Simulation summary

Within QSGW, TeSe<sub>2</sub> (#5) is found to have a computed band gap of 1.36 eV.
zinc tin nitride (ZnSnN<sub>2</sub>) (#115) was studied in HSE06, where its computed band gap equals 1.09 eV.
Within HSE06, Hg<sub>3</sub>Te<sub>2</sub>Se (#5) is found to have a computed band gap of 1.05 eV.
BiVWO7 (P-1) was studied in r²SCAN+rVV10, where its computed band gap equals 0.00 eV.